{"compound": "Y2(CN2)3 (yttrium cyanamide)", "space_group": "R-3c, #167", "system": "hafnium dopant on an yttrium site (HfY)", "method": "r2SCAN with HSE06 band edges", "zero phonon line (hole capture at charge -1) [eV]": 3.91, "relaxation energy (hole capture at charge -1) [eV]": 1.29, "mean phonon energy (hole capture at charge -1) [meV]": 89, "classical barrier to nonradiative capture (hole capture at charge -1) [eV]": 1.34, "emission peak if radiative (hole capture at charge -1) [eV]": 2.63, "emission width at 300 K (hole capture at charge -1) [eV]": 0.82}
{"compound": "Cr6Ge6Y (011)", "space_group": "Amm2, #38", "system": "terminated by 2 Ge, with 2 Cr beneath", "method": "DFT (r2SCAN)", "work function [eV]": 4.6}
{"compound": "NaPO3NH3 (sodium hydrogen phosphoramidate)", "space_group": "P6_3, #173", "system": "nitrogen-on-oxygen antisite defect (NO)", "method": "r2SCAN with HSE06 band edges", "unpaired electrons (charge +1)": 2, "unpaired electrons (charge 0)": 1, "unpaired electrons (charge -1)": 0.00}
{"compound": "Ba2LaO6Sb", "space_group": "R-3, #148", "system": "antimony vacancy (VSb), Δμ at the growth limit of lowest defect ΔH_f", "method": "r2SCAN with HSE06 band edges", "remark": "further charges may be stable", "formation energy with Fermi level at valence band top (charge +3) [eV]": 1.59, "formation energy with Fermi level at valence band top (charge +2) [eV]": 2.86, "formation energy with Fermi level at valence band top (charge +1) [eV]": 4.47, "formation energy with Fermi level at valence band top (charge 0) [eV]": 6.51, "formation energy with Fermi level at valence band top (charge -1) [eV]": 8.54, "formation energy with Fermi level at valence band top (charge -2) [eV]": 11.14}